Simulation summary

ε1-Cu3Ge in Pmmn, (101) surface / r2SCAN meta-GGA / surface energy: 1.11 J/m²
cubic Li4Si3(BF4)4F12 in I-43m / HSE06 hybrid DFT / calculated band gap: 9.61 eV
MgVO3 in Imma / r2SCAN+U (remark: the magnetic order is undecided) / largest atomic moment: 0.74 μB / magnetisation: 0.21 T / lead of parallel spins over the best other order: 0.0 meV per magnetic atom
trigonal SrSn2Sb2As4 in P3m1 / r2SCAN meta-GGA / density: 5.90 g/cm³ / energy above competing phases: 22 meV/atom / cohesive energy: 3.11 eV/atom / states at Fermi level: 0.05 per eV per atom
orthorhombic Cu3PSe2S2 in Pmn21 / r2SCAN+rVV10 / calculated band gap: 0.83 eV
ZrTcO4 in I-4m2 / HSE06 hybrid DFT / calculated band gap: 2.56 eV
triclinic BaBiCuF7 in P1 / r2SCAN meta-GGA / largest atomic moment: 0.75 μB / magnetisation: 0.00 T / lead of parallel spins over the best other order: -12 meV per magnetic atom
monoclinic Cd4GeTe6 in Cc / HSE06+D3 / net magnetic moment: 0.00 μB per atom